NaLiV2Se3S (C2/m) by r2SCAN+D3(BJ) (remark: doubtful: it includes the strain energy of another functional's geometry) → E_f -1.1 eV atom⁻¹
SnGeSi4C4 (Cm) by PET-MAD-S 1.6 (machine-learned potential) → E_f 0.2 eV atom⁻¹
Mg3Y3IrPt2 intermetallic (P-62m) by LDA (remark: doubtful: it includes the strain energy of another functional's geometry) → E_f -0.8 eV atom⁻¹
WNi2Ru2 intermetallic (C2/m) by r2SCAN → E_f 0.0 eV atom⁻¹
BiInO3 (bismuth indium oxide) (Pnma) by LDA (remark: doubtful: it includes the strain energy of another functional's geometry) → E_f -1.7 eV atom⁻¹
ordered ZrTe0.5Se0.5 (Pmc21) by mBEEF → E_f -1.1 eV atom⁻¹
Ba2LaRh intermetallic (P4/nmm) by PET-MAD-S 1.6 (machine-learned potential) → E_f -0.3 eV atom⁻¹
Hf3Cr3As2P (P-6) by r2SCAN+rVV10 → E_f -0.7 eV atom⁻¹
La4Pd2Ag5 intermetallic (P2/m) by HSE06 (remark: doubtful: it includes the strain energy of another functional's geometry) → E_f -0.5 eV atom⁻¹
ZnHgBa4Cu2O8 (I4/mmm) by PBEsol → E_f -1.8 eV atom⁻¹
CsMgBr3 (P63/mmc) by r2SCAN → E_f -2.0 eV atom⁻¹
ordered ScSe0.8S0.2 (I4/m) by r2SCAN+SOC → E_f -1.9 eV atom⁻¹